r2SCAN+rVV10 run on rhombohedral GeTe(11-20) deposited on cubic Cs2SnCl6(110) finished: ideal work of separation (W_sep) = 0.150 J m⁻², closest atomic contact across the interface = 3.42 Å, dipole potential step across the interface = 0.0220 eV
r2SCAN+rVV10 with HSE06 band edges run on I4/mmm Ba2PbO4(001) on Pm-3m KHgF3(110) finished: valence band offset Ev(Ba2PbO4) − Ev(KHgF3) = 0.293 eV, conduction band offset Ec(Ba2PbO4) − Ec(KHgF3) = 0.536 eV